Calculated properties

Y$_6$PdSe$_5$ (C2/m, No. 12) was studied in HSE, where its calculated bandgap equals 0.0 eV.

Within HSE, Cs3Tl3PbCl8 (R-3m) is found to have a calculated bandgap of 4.4 eV.